Formula; Case; Theory; Remark; Principal ¹¹⁹Sn hyperfine value (smallest in size) [MHz]; Principal ¹¹⁹Sn hyperfine value (middle in size) [MHz]; Principal ¹¹⁹Sn hyperfine value (largest in size) [MHz]
α-quartz SiO2; aluminum substitutional on silicon complexed with a tin substitutional on silicon, charge +1, spin 1, about C1 symmetry, nucleus: Sn with 4 O at 1.87 to 2.05 Å, part of the defect, 2.05 Å from the atom with the most spin; hybrid DFT (HSE06); "HSE06, which gave the structure, may spread the hole too far; the isotropic part lacks core polarization"; 77.1; 79.4; 91.9
rutile SnO2; zinc substitutional on tin, charge 0, spin 1, about C2v symmetry, nucleus: Sn with 6 O at 1.99 to 2.16 Å, 2.16 Å from the atom with the most spin, mean of 2 alike; hybrid DFT (HSE06); "a lower, rearranged state exists; the isotropic part lacks core polarization"; 57.5; 60.4; 68.5
m-HfO2; silicon substitutional on hafnium complexed with a tin substitutional on hafnium, charge +1, spin 1/2, about C1 symmetry, nucleus: Sn with 6 O at 1.99 to 2.11 Å, part of the defect, 4.86 Å from the atom with the most spin; hybrid DFT (HSE06); the isotropic part lacks core polarization; 2.52; 3.07; 3.48